First-principles data

compound & space group & method & result \\
\hline
Cu₄Co₃GaO₈ & R-3m, #166 & r2SCAN+U & enthalpy of formation -1.19 eV/atom \\
Ca₆Sn₂NF & Fm-3m, #225 & DFT-r2SCAN & r2SCAN-BTE phonon thermal conductivity at 300 K, maximised over all directions 3.48 W m-1 K-1 \\